Within DFT-r2SCAN, the (Sn_Hf–N_O) defect complex in monoclinic HfO2 (space group P21/c, #14) (charge +4, at a 3-fold site of O, C1 symmetry, local vibrational mode: the highest of 2) (remark: its lab check passed, but had no case like this) is found to have an isotopic shift in harmonic frequency on replacing the defect's ¹⁴N with ¹⁵N of -21.0 cm-1 and a harmonic wavenumber shift Δν for ¹⁸O-for-¹⁶O substitution at one oxygen atom 1.35 Å from the defect's nitrogen of -17.3 cm-1.
The (H_i–V_Si) defect complex in low quartz (SiO2) (charge -3, C1 symmetry, local vibrational mode: the highest of 3, mainly a stretch of O-H) was studied in DFT-r2SCAN (remark: may depend on the cell's size and k-points; rough, as the stretch pulls hard on its neighbours), where its H→D isotope shift of the defect's harmonic vibrational frequency equals -580.9 cm-1, its harmonic isotopic frequency ratio ω_H/ω_D (D substituted for the H atom of the defect) equals 1.348 and its harmonic wavenumber shift Δν for ¹⁸O-for-¹⁶O substitution at one oxygen atom 1.05 Å from the defect's hydrogen equals -9.4 cm-1.
The (O_i–Be_Si) defect complex in 4H-SiC (4H polytype, charge -2, Cs symmetry, local vibrational mode: the 2nd highest of 5, mostly of atoms other than the defect's O and Be) was studied in DFT-r2SCAN, where its change in harmonic vibrational frequency when carbon-13 replaces one carbon-12 atom 1.87 Å from the defect's beryllium equals -26.9 cm-1.
Interstitial C next to interstitial N in diamond cubic Si (space group Fd-3m) (charge -1, Cs symmetry, local vibrational mode: the 2nd highest of 6) was studied in DFT-r2SCAN, where its isotopic shift in harmonic frequency on replacing the defect's ¹⁴N with ¹⁵N equals -26.0 cm-1, its Δω_harm (¹²C→¹³C at defect C) equals -4.7 cm-1 and its harmonic frequency shift on substituting ³⁰Si for ²⁸Si at a neighboring site 1.71 Å from the defect N atom equals -2.9 cm-1.
The point defect N_Si in β-Si3N4 (space group P63/m, #176) (charge -1, C1 symmetry, local vibrational mode: the 2nd highest of 2 found about its light atoms, mostly of atoms other than the defect's N, in a phonon gap) was studied in DFT-r2SCAN (remark: its lab check passed, but had no case like this; the defect has a further local mode, which wasn't calculated), where its isotopic shift in harmonic frequency on replacing the defect's ¹⁴N with ¹⁵N equals -1.6 cm-1 and its harmonic mode shift Δν on ¹⁵N labelling of one ¹⁴N site 1.37 Å away from the defect N equals -12.2 cm-1.
The point defect Li_Ga in hexagonal GaN (charge 0, Cs but nearly C3v symmetry, local vibrational mode: the 4th highest of 5, in a phonon gap) was studied in DFT-r2SCAN (remark: its lab check passed, but had no case like this), where its harmonic isotope shift for ⁷Li → ⁶Li substitution at the defect Li site equals 10.1 cm-1.
Within DFT-r2SCAN, the (O_i–Hf_Al) defect complex in alpha-Al2O3 (space group R-3c, #167) (charge +1, C1 symmetry, local vibrational mode: the 2nd highest of 2, mainly a stretch of Al-O) (remark: its lab check passed, but had no case like this; may lie within the host's longitudinal optical band) is found to have a Δω_harm (¹⁶O → ¹⁸O at the defect O) of -9.3 cm-1.
Within DFT-r2SCAN, Y on Zr's site next to interstitial H in HfZrO4 (space group Pc) (polar orthorhombic phase, Hf and Zr in alternate (001) planes, charge 0, C1 symmetry, local vibrational mode: the 2nd highest of 3, a bend or wag of H across its bond to O) is found to have a harmonic wavenumber shift Δν for ¹⁸O-for-¹⁶O substitution at one oxygen atom 0.97 Å from the defect's hydrogen of -3.1 cm-1.